First-principles data

Within HSE06, a pair made of a substitutional F impurity at the O site and an O antisite on the N site (F_{O}–O_{N}) in sinoite (disilicon dinitride oxide) (charge +1, spin 1/2, about C1 symmetry) (remark: this charge is never the stable one) is found to have a total spin population on the F atoms of 0.12 electrons, a total spin population on the N atoms of 0.14 electrons, a total spin population on the O atoms of 0.15 electrons and a total spin population on the Si atoms of 0.59 electrons.